Calculated properties

InCuO₃ (No. 160) by r2SCAN meta-GGA -> mean Bader charge (Cu) 1.33 e, mean Bader charge (In) 1.99 e, mean Bader charge (O) -1.10 e